First-principles data

vapor-phase ligand metathesis of TiI4 with Ga(CH3)3 giving Ti(CH3)I3 and Ga(CH3)2I | ωB97X-D3(BJ) | r_Ti–C (new bond in product 1): 2.01 Å | Mayer's bond order for the new titanium-carbon bond in the first-listed product: 1.23 | Hirshfeld atomic charge of titanium in product 1: 0.27 e | length of the new gallium–iodine bond in the second reaction product: 2.49 Å | Mayer bond order between the newly bonded Ga and I atoms in the second product: 1.03 | Hirshfeld charge at the Ga center of the second product: 0.47 e
(100)-oriented Si$_{0.5}$Ge$_{0.5}$ with a bare surface (tilted dimers, p(2×2) superstructure), surface Ge atom (bonded to 2 Ge and Si, and to W of the adsorbate; 0.5 Å below the adsorbate-free surface's top heavy atom) beside reacted WF6 (split into F5W (on Ge and Si) and F (on Si)), coverage 0.82 per nm² | HSE06 ΔSCF on r2SCAN+rVV10 geometries (remark: its lab check passed, but had no case like this; one random arrangement of the alloy; a 3p hole stands in for the 3d one; other products may be lower; less sure, as electrons probably drifted into a level that the hole pulls down) | Ge 3d5/2 core-level binding energy (CLBE, from the surface's pre-adsorption vacuum level, aligned to one measured peak): 34.23 eV | E$_{B}$(Ge 3d5/2) − E$_{B}$(substrate Ge 3d5/2): 0.29 eV
rhombohedral YOF (space group R$\bar{3}$m, #166), Fe$_{\mathrm{Y}}$ defect, in the growth that favours it most, with chemical potentials relative to the elements of -2.62 eV for Fe and -8.27 eV for Y | r2SCAN with HSE06 band edges (remark: not checked against measurements) | defect formation energy ΔH$_{D}$,q (q = +3, E$_{F}$ = E$_{V}$): -1.47 eV | defect formation energy ΔH$_{D}$,q (q = +2, E$_{F}$ = E$_{V}$): -1.04 eV | defect formation energy ΔH$_{D}$,q (q = +1, E$_{F}$ = E$_{V}$): -0.04 eV | defect formation energy ΔH$_{D}$,q (q = 0, E$_{F}$ = E$_{V}$): 1.12 eV | defect formation energy ΔH$_{D}$,q (q = -1, E$_{F}$ = E$_{V}$): 5.07 eV | defect formation energy ΔH$_{D}$,q (q = -2, E$_{F}$ = E$_{V}$): 10.69 eV
orthorhombic Ni$_{2}$Si (space group Pnma, #62), Mg$_{\mathrm{Si}}$ defect, rich limits set by the pure elements or spontaneous vacancies, ignoring other compounds | PBEsol on r2SCAN geometries (remark: not checked against measurements) | defect formation energy of dissolved Mg, Ni-rich chemical potentials, bulk Mg reference: -0.52 eV | defect formation energy of dissolved Mg, Si-rich chemical potentials, bulk Mg reference: 1.35 eV
cubic Y$_{2}$O$_{3}$ (space group Ia$\bar{3}$, #206), Zn$_{\mathrm{Y}}$ defect, charge +1, spin 1, on the Y site with 6 O at a mean 2.28 Å, about C2 symmetry, nucleus: Y with 6 O at 2.23 to 2.36 Å, 2.36 Å from the atom with the most spin, mean of 2 alike | r2SCAN on HSE06 geometries (remark: a lower, rearranged state exists; the isotropic part lacks core polarization) | ⁸⁹Y isotropic hyperfine coupling constant: 2.55 MHz | A$_{dip}$(⁸⁹Y) (A∥ = A$_{iso}$ + 2A_dip): 0.16 MHz
conversion of adsorbed CHCHCHCCH and adsorbed oxygen into adsorbed CHCCHCHC and adsorbed OH on Cu(111) | harmonic transition-state theory on rev-vdW-DF2 (remark: this method missed its lab check on barriers) | 200 °C forward rate constant per site at unit coverages, log10(k/s⁻¹): 3.9 | 300 °C forward rate constant per site at unit coverages, log10(k/s⁻¹): 5.5 | 400 °C forward rate constant per site at unit coverages, log10(k/s⁻¹): 6.6 | base-10 logarithm of the per-site reverse rate constant in s⁻¹ at 300 °C and unit coverages: 4.5
cyclo[C(CH$_{2}$CH$_{3}$)(SiI$_{2}$)CHCHCHCH]* → cyclo[C(CH$_{2}$CH$_{3}$)(SiI)CHCHCHCH]* + I* step on NiSi(010) (mixed Ni/Si termination, axes b < a < c) | harmonic transition-state theory on RPBE//rev-vdW-DF2 (remark: may include a sideways shift of the top layer, which this method favours) | log10 of the rate constant of the forward reaction in s⁻¹ at 200 °C: 10.2 | log10 of the rate constant of the forward reaction in s⁻¹ at 300 °C: 10.6 | log10 of the rate constant of the forward reaction in s⁻¹ at 400 °C: 10.9 | base-10 logarithm of the per-site reverse rate constant in s⁻¹ at 300 °C and unit coverages: 7.1
tetragonal Hf$_{0.5}$Zr$_{0.5}$O$_{2}$:Sr,W (P42/nmc, 3.12% Sr and 3.12% W relative to all cations), stress-free, one quasi-random Hf15Zr15SrWO64 cell | r2SCAN+rVV10 (remark: not checked against measurements) | K$_{VRH}$: 184 GPa | VRH shear modulus: 56 GPa
self-trapped holes (a peroxide at charge +2) in amorphous In-Ga-Zn oxide (In:Ga:Zn = 2:1:3), mean over sites at the top of the valence band | DFT-r2SCAN (remark: a learned potential made the glass; not checked against measurements, and a related check on crystals missed) | (0/2+) thermodynamic transition level above the valence band edge: -0.14 eV
bare Mo(110) surface, band of the Mo-C stretch of C bonded to three Mo and O (one mode per cell) at the reacting site after the step CoCp(CO)2 → Co(C5H5)(CO)* + CO*, 1.1 nm² cell | DFT-PBEsol (remark: not checked against measurements; the product may have lower forms) | IR intensity per cell with the field normal to the surface: 0.2 km/mol
a bilayer of ZrSSe (S-Zr-Se from the bottom) on HfSe2 in AbC BcA stacking, sites lettered from the bottom, anions in capitals, strained to a common lattice | rev-vdW-DF2 (remark: not checked against measurements) | electrostatic potential offset between vacuum plateaus (top minus bottom): -100.8 mV | interlayer shear mode of rigid layers: 9.5 cm⁻¹ | interlayer breathing frequency ω$_{LB}$ in the rigid-layer model: 30.1 cm⁻¹
β-Ga2O3 (space group C2/m), Ag on Ga's site, charge -1, spin 1/2, on the Ga site with 6 O at a mean 2.00 Å, about C1 symmetry | PBEsol on HSE06 geometries | total spin population on the Ag atoms: 0.47 electrons | total spin population on the Ga atoms: 0.01 electrons | total spin population on the O atoms: 0.51 electrons